First-principles data

PET-MAD-S 1.6 (machine-learned potential) gives Ge substituting for Al (site 2 of 5) in NbWAl10 (space group P312) (1 in 30) a substitution energy of 0.71 eV. PET-OMat-S (machine-learned potential) gives a mercury dopant on an aluminum site (site 1 of 3) in Al3LuO6 (space group R3) (1 out of 12) a substitution energy of 8.02 eV. PBEsol gives As substituting for Pb (6-fold site) in Rh3Pb2Se2 (space group R-3m) (1 in 8) a substitution energy of 0.55 eV. LDA predicts that an antimony dopant on a magnesium site (site 2 of 3) in ZnMg5O6 (space group Cmmm) (1 out of 10) (remark: doubtful: it includes the strain energy of another functional's geometry) has a substitution energy of 8.09 eV. r2SCAN gives an indium dopant on a silicon site in Ge3Si (space group P-4m2) (1 out of 16) (remark: doubtful) a substitution energy of 0.65 eV. PBE+D3 gives P substituting for S (site 2 of 3) in Cd6S5Se (space group P-3m1) (1 in 15) (remark: doubtful: it includes the strain energy of another functional's geometry) a substitution energy of 2.14 eV. LDA predicts that a chlorine dopant on a bromine site in B2 potassium bromide (1 out of 16) (remark: doubtful: it includes the strain energy of another functional's geometry) has a substitution energy of -0.15 eV. PBE gives an oxygen dopant on a nitrogen site in molybdenum mononitride (space group P63/mmc) (1 out of 16) a substitution energy of -0.50 eV. PBE gives a sulfur dopant on a tellurium site (next to 3 Sb) in GST124 (space group R3m) (1 out of 16) a substitution energy of 0.02 eV. PBE gives a lead dopant on an indium site (site 1 of 2) in GaInPSb (space group Pm) (1 out of 8) (remark: doubtful: it includes the strain energy of another functional's geometry) a substitution energy of 0.84 eV. r2SCAN gives Ga substituting for Si (site 1 of 2) in GeSi3O8 (space group C2) (1 in 12) a substitution energy of 6.23 eV. PBE gives a lead dopant on a barium site in cubic barium stannate (1 out of 7) (remark: doubtful: it includes the strain energy of another functional's geometry) a substitution energy of 4.12 eV. PBE gives Cu substituting for Zn in CdHgZnS3 (space group P3m1) (under +2% of biaxial strain in the (0001) plane (on the ordered crystal's own axes), 1 in 4) a substitution energy of 1.70 eV. SevenNet-l3i5 (machine-learned potential) gives an antimony dopant on a tellurium site (site 4 of 5) in ZnCd5SeTe5 (space group P3m1) (1 out of 15) a substitution energy of 1.03 eV. PBE predicts that an antimony dopant on a selenium site (site 2 of 2) in a sheet of Al6Te2SSe3 (1 out of 9) (remark: doubtful: it includes the strain energy of another functional's geometry) has a substitution energy of 2.33 eV. PBEsol gives a tantalum dopant on a titanium site (site 2 of 2) in Ti4Si3Ge (space group Fmmm) (1 out of 16) a substitution energy of 0.71 eV.